DFT results

When the Ga<sub>Mg</sub> defect in B4 magnesium selenide (1 out of 24) is calculated with MACE-MPA-0 (machine-learned potential), the substitution energy E<sub>sub</sub> is 1.99 eV. We ran HSE06 hybrid DFT on the Sr<sub>Ba</sub> defect (site 2 of 2) in Ba<sub>2</sub>BiNbO<sub>6</sub> (C2/c) (1 out of 8) and found that its substitution energy E<sub>sub</sub> is -0.10 eV. We ran vdW-DF3-opt1 on the Ga<sub>Al</sub> defect in Zr<sub>6</sub>InAl (Pm-3) (1 out of 4) and found that its substitution energy E<sub>sub</sub> is -0.22 eV. When the Nb<sub>Np</sub> defect in YNpSb<sub>2</sub> (P4/mmm) (1 out of 8) is calculated with MACE-MPA-0 (machine-learned potential), the substitution energy E<sub>sub</sub> is 0.97 eV. When a substitutional vanadium impurity at the W site in Nb<sub>3</sub>WMo<sub>4</sub> (P4/mmm) (1 out of 4) is calculated with r2SCAN meta-GGA, the substitution energy E<sub>sub</sub> is -0.02 eV. We ran optPBE-vdW on the N<sub>S</sub> defect (site 2 of 3) in Pt<sub>4</sub>S<sub>3</sub>Se<sub>4</sub>Te (P1) (1 out of 6) (remark: doubtful: it includes the strain energy of another functional's geometry) and found that its substitution energy E<sub>sub</sub> is 3.48 eV. When the Re<sub>W</sub> defect in Ti<sub>3</sub>WAl<sub>2</sub> (P4/mmm) (1 out of 4) is calculated with DFT (PBEsol), the substitution energy E<sub>sub</sub> is -0.71 eV. When In substituting for Si (site 1 of 5) in VCo2NiSi5 (P3m1) (1 in 20) is calculated with SevenNet-l3i5 (machine-learned potential), the substitution energy E<sub>sub</sub> is 2.09 eV. When the Ti<sub>Zr</sub> defect (site 2 of 2) in Zr<sub>3</sub>V<sub>2</sub>C<sub>5</sub> (R-3m) (1 out of 12) is calculated with r²SCAN+SOC (remark: doubtful: it includes the strain energy of another functional's geometry), the substitution energy E<sub>sub</sub> is 0.00 eV. When the Se<sub>O</sub> defect in K<sub>2</sub>H<sub>6</sub>PbO<sub>6</sub> (R-3) (1 out of 24) is calculated with HSE06 hybrid DFT, the substitution energy E<sub>sub</sub> is 2.40 eV. When the W<sub>Sc</sub> defect (next to 3 C) in Sc<sub>3</sub>GaCN (P-3m1) (1 out of 18) is calculated with r2SCAN meta-GGA, the substitution energy E<sub>sub</sub> is -1.84 eV. We ran DFT (PBEsol) on the Au<sub>Ir</sub> defect in A15 V<sub>3</sub>Ir (1 out of 8) and found that its substitution energy E<sub>sub</sub> is 1.62 eV. When the Ni<sub>Cu</sub> defect (site 2 of 2) in Y<sub>2</sub>Cu<sub>2</sub>Te (P-6m2) (1 out of 12) is calculated with GAM (remark: doubtful: it includes the strain energy of another functional's geometry), the substitution energy E<sub>sub</sub> is -0.36 eV. We ran DFT (PBEsol) on the Li<sub>Pd</sub> defect (site 3 of 3) in vysotskite (palladium sulfide) (P4<sub>2</sub>/m) (1 out of 16) and found that its substitution energy E<sub>sub</sub> is -0.30 eV. We ran r2SCAN meta-GGA on the Sb<sub>Te</sub> defect (site 6 of 7) in Mo<sub>3</sub>VSeTe<sub>7</sub> (P3m1) (1 out of 21) (remark: doubtful: it includes the strain energy of another functional's geometry) and found that its substitution energy E<sub>sub</sub> is 1.19 eV. When Sb substituting for Ge in In2SnGeTe4 (P2/m) (1 in 4) is calculated with r²SCAN+SOC (remark: doubtful: it includes the strain energy of another functional's geometry), the substitution energy E<sub>sub</sub> is -0.10 eV. We ran BEEF-vdW on the As<sub>O</sub> defect in ZnAlNO (Pmc2<sub>1</sub>) (1 out of 8) (remark: doubtful: it includes the strain energy of another functional's geometry) and found that its substitution energy E<sub>sub</sub> is 7.12 eV. We ran r²SCAN+SOC on the Sn<sub>Sb</sub> defect in BaLaSb (I4/mmm) (1 out of 10) and found that its substitution energy E<sub>sub</sub> is 0.90 eV. When Cd substituting for Al (12-fold site) in CaRhAl5 (P4/mmm) (1 in 20) is calculated with r²SCAN+SOC (remark: doubtful: it includes the strain energy of another functional's geometry), the substitution energy E<sub>sub</sub> is 0.24 eV. When the Ir<sub>Ni</sub> defect in wolframite-type nickel molybdate (P2/c) (1 out of 4) is calculated with r²SCAN+rVV10 (remark: not the ground state; doubtful: it includes the strain energy of another functional's geometry), the substitution energy E<sub>sub</sub> is 2.23 eV. We ran PET-MAD-S 1.6 (machine-learned potential) on the Se<sub>S</sub> defect (site 4 of 5) in Hf<sub>2</sub>TaS<sub>5</sub>Te (P3m1) (1 out of 20) (remark: doubtful: it includes the strain energy of another functional's geometry) and found that its substitution energy E<sub>sub</sub> is 0.49 eV. When Ca substituting for Ba in Ba2N2At (P-1) (1 in 12) is calculated with optB88-vdW (remark: doubtful: it includes the strain energy of another functional's geometry), the substitution energy E<sub>sub</sub> is 0.45 eV. We ran MACE-MPA-0 (machine-learned potential) on Hf substituting for Ag in AgInTe2 (I-42d) (1 in 10) and found that its substitution energy E<sub>sub</sub> is 0.65 eV. When Cd substituting for Li in LiCaSb (Pnma) (1 in 8) is calculated with r2SCAN meta-GGA, the substitution energy E<sub>sub</sub> is 1.66 eV. When the W<sub>Ta</sub> defect in HfTaSe (P4/nmm) (1 out of 8) is calculated with MS-B86bl (remark: doubtful: it includes the strain energy of another functional's geometry), the substitution energy E<sub>sub</sub> is 0.13 eV. We ran HSE06 hybrid DFT on the Mo<sub>V</sub> defect (site 1 of 4) in V<sub>2</sub>O<sub>3</sub>F<sub>3</sub> (P1) (1 out of 12) and found that its substitution energy E<sub>sub</sub> is 1.40 eV. We ran mBEEF on the Sb<sub>Bi</sub> defect in SrAgBiSe<sub>3</sub> (P2<sub>1</sub>/m) (1 out of 4) (remark: doubtful: it includes the strain energy of another functional's geometry) and found that its substitution energy E<sub>sub</sub> is 0.40 eV. We ran mBEEF on the Hf<sub>Ca</sub> defect (next to 3 Ca, 1 Mg and 12 Pd) in Ca<sub>3</sub>MgPd<sub>8</sub> (R3m) (1 out of 12) (remark: doubtful: it includes the strain energy of another functional's geometry) and found that its substitution energy E<sub>sub</sub> is 0.79 eV. We ran HSE06 hybrid DFT on the Sn<sub>V</sub> defect in V<sub>2</sub>MoIr (Fm-3m) (1 out of 16) and found that its substitution energy E<sub>sub</sub> is 0.61 eV. We ran r2SCAN meta-GGA on Ta substituting for Ti (site 2 of 2) in Sr2Ti3O8 (C2/m) (1 in 6) and found that its substitution energy E<sub>sub</sub> is 1.12 eV. When the As<sub>S</sub> defect (site 2 of 4) in SnW<sub>2</sub>MoS<sub>8</sub> (P-6m2) (1 out of 24) is calculated with rev-vdW-DF2 (remark: doubtful: it includes the strain energy of another functional's geometry), the substitution energy E<sub>sub</sub> is 1.97 eV. When the Ir<sub>Ge</sub> defect in germanium disulfide (I-42d) (1 out of 10) is calculated with HSE06 hybrid DFT (remark: doubtful: it includes the strain energy of another functional's geometry), the substitution energy E<sub>sub</sub> is 2.37 eV.